DFT results

Within PBEsol, Si: silicon with 1 As added and 3 Si removed, in charge state −2, structure 3686cf is found to have an energy from the start of -0.51 eV.
Within r²SCAN, HfO2: monoclinic HfO2 with 1 O and 2 Ta added, and 2 Hf removed, in charge state +1, structure 980aeb is found to have an energy from the start of -2.28 eV.